Sr3In2N4 (space group C2/c) by DFT (r2SCAN) => distance to the next valence band 0.13 eV
C13H12Cl2O5 (space group P21) by r²SCAN+rVV10 => distance to the next valence band 0.04 eV
Cs3Sm2HoTe6 (space group C2/m) by r²SCAN+rVV10 => distance to the next valence band 0.00 eV
SrPbSe2 (space group P4/mmm) by r²SCAN+rVV10 => distance to the next valence band 1.10 eV
Sr2Zn(SeO3)3 (space group P-1) by DFT (r2SCAN) => distance to the next valence band 0.13 eV
BaPaTaS6 (space group P-31c) by r²SCAN+rVV10 => distance to the next valence band 0.00 eV
YAc(AsO4)2 (space group I-4) by DFT (r2SCAN) => distance to the next valence band 0.00 eV
TaVRu2Sb2 (space group Pm) by DFT (r2SCAN) => distance to the next valence band 0.00 eV
magnesium metagermanate (MgGeO3) (space group Pmma) by DFT (r2SCAN) => distance to the next valence band 0.61 eV
Cs2BeBr4 (space group Pnma) by r²SCAN+rVV10 => distance to the next valence band 0.00 eV
Sm2Ta2O7Cl2 (space group C2/m) by DFT (r2SCAN) => distance to the next valence band 0.07 eV
Rb6Si10O23 (space group Amm2) by DFT (r2SCAN) => distance to the next valence band 0.00 eV
BeGeAs2 (space group I-42d) by DFT (r2SCAN) => distance to the next valence band 0.00 eV
SrPt4As6 (space group C2/c) by DFT (r2SCAN) => distance to the next valence band 0.25 eV
RbGeClF2 (space group P21/m) by r²SCAN+rVV10 => distance to the next valence band 0.21 eV
K2Ag2SnTe4 (space group Fmm2) by r²SCAN+rVV10 => distance to the next valence band 0.26 eV